A Ga atom (bonded to 4 O; to 5 O without the defect; 2.73 Å from the defect) at interstitial H (charge +1; as a hydroxyl; nearest metals Ga at 2.5 Å, Ga at 2.5 Å, Ga at 2.7 Å, Ga at 2.7 Å and Ga at 2.8 Å) in amorphous In-Ga-Zn oxide (In:Ga:Zn = 1:4:1) was studied in r2SCAN (remark: such values missed their lab check; a learned potential made the glass), where its ⁷¹Ga quadrupolar coupling constant C_Q equals 21.2 MHz and its EFG asymmetry parameter η equals 0.36.
Within ωB97M-V/C-PCM//B3LYP-D4 with no outer waters, the displacement of H₂O from [Ru(H₂O)₆]³⁺ by C₃H₄N₂ to form [Ru(C₃H₄N₂)(H₂O)₅]³⁺ in aqueous solution (ligand, in any protonation state: imidazole) (remark: the same calculation in ωB97M-V/SMD missed its lab check) is found to have a log K for binding at 25 °C of 15.9.
Within TASK, O-vacancy defect near the interface of an amorphous Al₂O₃ film on amorphous InGa₃Zn₂O₈ (at a depth of 5.0 Å in amorphous InGa₃Zn₂O₈ from interface 2, with 2 Ga and 2 Zn nearest neighbors) (remark: one site in one model; not converged with the cell's size; a lower structure may be missing; the same calculation in HSE06 missed its lab check) is found to have an effective Hubbard correlation energy U of the defect at charge +1 of -0.65 eV.
Within optB88-vdW//rev-vdW-DF2, the reaction MoBr2* + H* → MoBr* + HBr* on Mo(111) (remark: the same calculation in rev-vdW-DF2 missed its lab check; probably too high; no saddle, and the path may rise further; the top lies below the separated reactants or products) is found to have an activation energy along the proposed path, from separately adsorbed reactants of 2.33 eV.
Within r2SCAN, Cl substituting for Al at the coincidence interface of RuAl(110) with N-terminated TiN(111) (preferred site, area per solute 1.64 nm², surface cell ratio 13:21, relative rotation 11.3°, residual TiN strain 1.7% / -1.2%) (remark: an idealized interface, with no sites tried inside the TiN) is found to have a distance from the Cl solute to the nearest Ru atom of 2.23 Å, a distance from the Cl solute to the nearest N atom of 2.49 Å, a distance from the Cl solute to the nearest Al atom of 2.66 Å, a Bader partial charge of the Cl impurity atom of -0.53 e and a Voronoi cell volume of the Cl solute of 12.3 Å³.
Within r²SCAN+rVV10, Si on Al's site in AlSb [F-43m] (remark: this charge state isn't settled) is found to have a Bader charge on Si for defect charge state q = +1 of 0.21 e and a Bader charge on Si for defect charge state q = -1 of 0.10 e.
Within r²SCAN+rVV10, Re grown pseudomorphically on W(110) is found to have a lower principal misfit strain (positive if stretched) (against its own hcp (0001)) of -6.2 %, a higher principal misfit strain (positive if stretched) (against its own hcp (0001)) of 14.9 % and an in-plane misfit strain with respect to bcc (110) of the same atomic volume (positive in tension) of 2.7 %.
Within r²SCAN-D4//PBE0-D3(BJ), the gas-phase reaction NiF2 + H2 → NiHF + HF (remark: not checked against measurements) is found to have an enthalpy change of the reaction at 298 K of 100.9 kJ mol⁻¹.
Within ωB97M-V/SMD//B3LYP-D4, the first TS of Si-N bond scission by the HF₂⁻ ion in aqueous solution (Si(OH)₃-NH₂ cluster model of silicon nitride) (3 further explicit waters, etchant at 1 mol/L, associative path; at this point: Si-F forms) is found to have a Wiberg bond index of the Si–N bond to the leaving group of 0.50, a net atomic charge of the silicon centre from intrinsic atomic orbitals of 1.90 e, an intrinsic atomic orbital (IAO) charge of the departing nitrogen of -0.78 e and a WBI(Si–F, forming) of 0.14.
Ag_Si in NiSi₂(111) (Si termination, depth 1.4 Å) was studied in RPBE on rescaled rev-vdW-DF2 geometries (remark: the same calculation in rev-vdW-DF2 missed its lab check on pure metals), where its reaction energy ΔE for host + Ag(s) → Ag-substituted host + Si(s) equals 1.16 eV and its solute segregation energy (zero at the corresponding site 4.6 Å deep, negative where this site is more stable) equals 0.51 eV.
one N atom replacing one O atom in amorphous In-Ga oxide (In:Ga atomic ratio 1:5) (Ga–O bond distances of 1.85, 1.90 and 1.91 Å at this oxygen site before the defect is introduced) was studied in r2SCAN (remark: a learned potential made the glass; not checked against measurements, and a related check on crystals missed; a single hole may be bound too weakly; one site in one model), where its correlation energy U including structural relaxation equals -0.18 eV.
Within rev-vdW-DF2, SiH4 adsorbed on Rh(111) precovered with 9.9 Si per nm² (1.01 nm² cell) (remark: this method missed its lab check on clean surfaces) is found to have an adsorbate binding energy (negative = attractive) of -0.23 eV.
Within r²SCAN+rVV10, CO₂/Si(100)-(2×1)-Cl (one Cl bonded to each dimer atom) (adsorbed as the whole molecule, 0.85 per square nanometre) is found to have a closest nonbonded contact between adsorbate C and surface Cl of 3.36 Å and a maximum change in C–O bond length upon adsorption of 0.001 Å.
Within RPBE//rev-vdW-DF2, PH₃ on Co/Si-terminated CoSi₂(110) (remark: the same calculation in rev-vdW-DF2 missed its lab check on binding energies) is found to have a Gibbs adsorption energy within the harmonic approximation at 200 °C and 10 Pa of 0.27 eV, a Gibbs adsorption energy within the harmonic approximation at 300 °C and 10 Pa of 0.50 eV and a Gibbs adsorption energy within the harmonic approximation at 400 °C and 10 Pa of 0.73 eV.
Within RPBE + Boltzmann transport, the calcium nickel phosphide CaNi₂P₂ [I4/mmm, #139] (remark: the same calculation in r2SCAN missed its lab check) is found to have a ρ_a(373 K), phonon-limited of 25.2 μΩ·cm, a phonon-limited electrical resistivity along c at 373 K of 13.1 μΩ·cm and a phonon-limited electrical resistivity at 373 K, averaged over directions of 19.3 μΩ·cm.
Within r²SCAN+rVV10, wurtzite-structure AlN containing 8.33 at.% lithium and 8.33 at.% phosphorus relative to total cations (stress-free, Al₄₀Li₄P₄N₄₈ SQS supercell, one configuration) is found to have a (Z*_11 + Z*_22)/2 of Al, mean, with axis 3 along c of 2.57 e, a mean Born dynamical charge of Al along [0001] or [001] (c axis) of 2.74 e, a (Z*_11 + Z*_22)/2 of Li, mean, with axis 3 along c of 0.90 e, a mean Born dynamical charge of Li along [0001] or [001] (c axis) of 1.00 e, a (Z*_11 + Z*_22)/2 of P, mean, with axis 3 along c of 3.52 e and a mean Born dynamical charge of P along [0001] or [001] (c axis) of 3.44 e.